Calculated properties

1. rhombohedral Mn3O6W (space group R3): r²SCAN ρ_calc 6.53 g/cc, energy above the convex hull of competing phases 16 meV per atom, cohesive energy of the solid 5.60 eV per atom